With DFT (r2SCAN), we obtain for the neutral point defect Pb$_\text{i}$ in Pb$_2$Ti$_4$O$_9$F$_2$ (space group C2/m, #12) (34-atom supercell, referenced to the pure elements) an E$_{form}$ of 5.24 eV.

With DFT (LDA), we obtain for the neutral point defect v$_\text{Ga}$ in VZn$_2$Ga (space group P4/mmm, #123) (32-atom supercell, referenced to the pure elements) (remark: doubtful: it includes the strain energy of another functional's geometry) an E$_{form}$ of 2.12 eV.

With r²SCAN+SOC, we obtain for a neutral Ta-on-Si antisite in Ta4CoSi (space group I422) (24-atom cell, from the pure elements) an E$_{form}$ of 4.20 eV.

With DFT-PBEsol, we obtain for the neutral point defect Cu$_\text{i}$ in Mg$_2$Zn$_4$S$_5$Se (space group Cm, #8) (36-atom supercell, referenced to the pure elements) an E$_{form}$ of 2.63 eV.

Calculations on the neutral point defect V$_\text{N}$ (next to 3 Sc and 3 Y) in Y$_3$Sc$_2$InN$_6$ (space group P$\bar{3}$m1, #164) (48-atom supercell, referenced to the pure elements) with r²SCAN+D3(BJ)-ATM yield an E$_{form}$ of 3.97 eV.

Calculations on the neutral point defect V$_\text{As}$ (site 1 of 4) in In$_5$AlAs$_4$Sb$_2$ (space group P1, #1) (24-atom supercell, referenced to the pure elements) with hybrid DFT (HSE06) (remark: doubtful: it includes the strain energy of another functional's geometry) yield an E$_{form}$ of 2.59 eV.

Calculations on the neutral point defect Se$_\text{Te}$ (site 2 of 2) in Sn$_4$SeTe$_3$ (space group Cmmm, #65) (32-atom supercell, referenced to the pure elements) with PET-OMat-S (machine-learned potential) yield an E$_{form}$ of -0.31 eV.

With DFT (r2SCAN), we obtain for the neutral point defect Nb$_\text{Au}$ in Ta$_3$Nb$_2$Au (space group P4/mmm, #123) (24-atom supercell, referenced to the pure elements) an E$_{form}$ of -0.08 eV.

With DFT (r2SCAN), we obtain for a neutral Sb-on-Pd antisite in Pd3NiSb8 (space group R-3) (24-atom cell, from the pure elements) an E$_{form}$ of 1.88 eV.

Calculations on a neutral P vacancy (site 1 of 2) in In6N2P3As (space group Cm) (36-atom cell, from the pure elements) with DFT-PBEsol yield an E$_{form}$ of 1.50 eV.

With DFT-PBEsol, we obtain for the neutral point defect O$_\text{i}$ in PtNb$_2$Se$_6$ (space group C2/m, #12) (27-atom supercell, referenced to the pure elements) (remark: doubtful: it includes the strain energy of another functional's geometry) an E$_{form}$ of -0.47 eV.

With DFT (LDA), we obtain for a neutral Zn interstitial in Mg2CdZn5O8 (space group P3m1) (48-atom cell, from the pure elements) (remark: doubtful: it includes the strain energy of another functional's geometry) an E$_{form}$ of 0.85 eV.